Computed values

LiBiTi2O6 [P4mm]
functional: PBE0
minimum optical phonon frequency ω_min at the Γ point (imaginary modes negative): 70.22 cm^-1

Tl3SO4F [P-43m], on the lattice of Cs3SO4F
functional: SevenNet-l3i5 (machine-learned potential)
minimum optical phonon frequency ω_min at the Γ point (imaginary modes negative): -79.47 cm^-1

BiInTe3 [P21/m]
functional: PBEsol
minimum optical phonon frequency ω_min at the Γ point (imaginary modes negative): 15.87 cm^-1

MgIn3 [I4/mmm], on the lattice of TiIn3
functional: PET-OMAD-S (machine-learned potential)
minimum optical phonon frequency ω_min at the Γ point (imaginary modes negative): 73.28 cm^-1